First-principles data

1. ZnPtHfMg in #216, (001) in-plane biaxial strain of +1.5%: HSE12s volume 17.2 Å³ per atom
2. ScHfAg4 in P4/mmm: r2SCAN+SOC volume 18.4 Å³ per atom
3. zirconium(IV) silicate in #141, +2% equibiaxial strain in (110), other strain components zero: r2SCAN-L E$_{strained}$ − E$_{unstrained}$ 12.71 meV atom⁻¹, avg. in-plane stress (+ = tension) 9.623 GPa
4. Ta$_{2}$Cr$_{2}$C$_{3}$ in #12, (010) in-plane biaxial strain of +2%: SevenNet-l3i5 (machine-learned potential) min. optical phonon freq. at Γ (imag. as negative) 83.58 cm⁻¹
5. diniobium pentoxide in #12, ε_[100] = -0.8%, uniaxial: SOGGA11 (remark: doubtful: it relaxed to a cell whose proportions differ from the given one's by over 8%) E$_{strained}$ − E$_{unstrained}$ 0.399 meV atom⁻¹, uniaxial stress (tension positive) -0.402 GPa
6. MgCd$_{2}$S$_{3}$ in #186: SCAN+rVV10 (remark: doubtful: it includes the strain energy of another functional's geometry) heat of formation -1.09 eV atom⁻¹
7. ordered CuIn$_{0.5}$Al$_{0.5}$Se$_{2}$ in #82, (001) in-plane biaxial strain of +0.75%: DFT (PBEsol) E$_{strained}$ − E$_{unstrained}$ 0.555 meV atom⁻¹, avg. in-plane stress (+ = tension) 0.521 GPa
8. MgLi$_{2}$Br$_{4}$ in #65, +2.25% shear, axes [100] and [001]: DFT (PBEsol) (remark: without LO-TO splitting) highest Γ-point phonon frequency 345 cm⁻¹
9. Br4InKRb2 in P2/m: r2SCAN+rVV10+SOC volume 37.6 Å³ per atom
10. V$_{2}$Ag$_{2}$MgBaO$_{8}$ in #147: HSE12s CBM effective mass 0.70 mₑ
11. ZnNa$_{2}$O$_{2}$ in #166: r2SCAN+rVV10 (remark: doubtful: it includes the strain energy of another functional's geometry) heat of formation -1.27 eV atom⁻¹; vs lab value: ZnNa2O2 (phase not stated): formation enthalpy -188 kcal/mol (298 K)
12. AlScBi$_{2}$O$_{6}$ in #148: r2SCAN meta-GGA heat of formation -2.38 eV atom⁻¹